CaCeHg₂ (No. 225)
functional: PBEsol, fully quasi-harmonic
PBEsol orientation-averaged coefficient of linear thermal expansion α at 300 K in the full quasiharmonic approximation: 17.3 ppm/K